Computed values

TaVO5 (P2/m), at 5 GPa / HSE / calculated bandgap energy 1.63 eV
BiSbTe3 (C2) / r²SCAN (remark: doubtful: it includes the strain energy of another functional's geometry) / heat of formation -0.09 eV per atom